Formula & Case & Functional & Remark & Result \\
\hline
MFM capacitor at 0 V (ferroelectric: Pca21 Hf₀.₅Zr₀.₅O₂ (111), both electrodes: Pt (111)) & 6 cation planes thick, ordered alloy, fcc Pt strained to fit the film, abrupt single-domain model, polarization counted from cubic fluorite, with Nb in place of all the outermost cations and 1/2 O added for each outermost cation at its top interface & TASK on r²SCAN+rVV10 geometries & not checked against measurements; an electrode reconstructed; rough, as the potential in the film isn't linear & Δ[(φ_n,top + φ_n,bottom)/2] between polarization states (up − down) 0.09 eV \\
(001)-oriented polar orthorhombic Hf₀.₅Zr₀.₅O₂ (space group Pca2_1) between short-circuited oxygen-terminated RuO₂(100) electrodes & 8 cation planes thick, ordered alloy, rutile RuO2 strained to fit the film, abrupt single-domain model, polarization counted from cubic fluorite, with 1/2 O removed and 1/2 N added for each outermost cation at its top interface & TASK on r²SCAN+rVV10 geometries & not checked against measurements; an electrode reconstructed; sensitive to spin & Δ[(φ_n,top + φ_n,bottom)/2] between polarization states (up − down) 0.46 eV \\
MFM capacitor at 0 V (ferroelectric: Pca21 Hf₀.₅Zr₀.₅O₂ (111), both electrodes: Ir (111)) & 6 cation planes thick, ordered alloy, fcc Ir strained to fit the film, abrupt single-domain model, polarization counted from cubic fluorite, with 1/2 O removed and 1/2 F added for each outermost cation at its top interface & r²SCAN+rVV10 & not checked against measurements & Δ[(φ_n,top + φ_n,bottom)/2] between polarization states (up − down) 0.03 eV; energy difference between polarization states (up minus down) -0.01 J m⁻²; top-electrode voltage that equalises the energies of the two polarisation states (to first order) 0.01 V \\
shorted Hf₀.₅Zr₀.₅O₂-based FeCAP (Pca21 phase, (001) orientation) with CoSi₂(001) electrodes terminated by silicon & 8 cation planes thick, ordered alloy, fluorite-type CoSi2 strained to fit the film, abrupt single-domain model, polarization counted from cubic fluorite, with 1/2 O added and 1/2 H added for each outermost cation at its top interface & PBEsol on r²SCAN+rVV10 geometries & not checked against measurements; the electrode is strained by up to 5.1%; an electrode reconstructed; electrons in the film probably pin an interface's barrier & Δ[(φ_n,top + φ_n,bottom)/2] between polarization states (up − down) -0.95 eV \\
ferroelectric Pca2_1 ZrO₂(111) film sandwiched between Ru(0001) electrodes under short-circuit conditions & 6 cation planes thick, hcp Ru strained to fit the film, abrupt single-domain model, polarization counted from cubic fluorite, with 1/2 O added for each outermost cation at its top interface & TASK on r²SCAN+rVV10 geometries & not checked against measurements & Δ[(φ_n,top + φ_n,bottom)/2] between polarization states (up − down) -0.06 eV \\
shorted capacitor of wurtzite Al₀.₆₇Sc₀.₃₃N (0001) between a platinum (111) bottom electrode and a gold (111) top electrode & 8 cation planes thick, ordered alloy with zigzag chains of the rarer cation, fcc Pt and fcc Au strained to fit the film, abrupt single-domain model & RPBE on r²SCAN+rVV10 geometries & not checked against measurements & Δ[(φ_n,top + φ_n,bottom)/2] between polarization states (up − down) -0.56 eV; energy difference between polarization states (up minus down) -0.19 J m⁻² \\
a shorted capacitor of polar (Pca21) ZrO2 (001) between W(110) electrodes & 8 cation planes thick, bcc W strained to fit the film, abrupt single-domain model, polarization counted from cubic fluorite, with 1/2 N added for each outermost cation at its top interface & LDA on r²SCAN+rVV10 geometries & not checked against measurements & Δ[(φ_n,top + φ_n,bottom)/2] between polarization states (up − down) -0.16 eV; energy difference between polarization states (up minus down) 0.01 J m⁻² \\
a shorted capacitor of polar (Pca21) Hf0.5Zr0.5O2 (001) between N-ended TiN(111) electrodes & 8 cation planes thick, ordered alloy, rock-salt TiN strained to fit the film, abrupt single-domain model, polarization counted from cubic fluorite, with 1/2 O added and 1/2 H added for each outermost cation at its top interface & RPBE on r²SCAN+rVV10 geometries & not checked against measurements; an electrode reconstructed & Δ[(φ_n,top + φ_n,bottom)/2] between polarization states (up − down) -1.47 eV; energy difference between polarization states (up minus down) -0.45 J m⁻² \\
ferroelectric Pca2_1 ZrO₂(001) film sandwiched between Mo(110) electrodes under short-circuit conditions & 8 cation planes thick, bcc Mo strained to fit the film, abrupt single-domain model, polarization counted from cubic fluorite, with 1 O removed for each outermost cation at its top interface & LDA on r²SCAN+rVV10 geometries & not checked against measurements; a band edge may be pinned at the Fermi level & Δ[(φ_n,top + φ_n,bottom)/2] between polarization states (up − down) -0.36 eV \\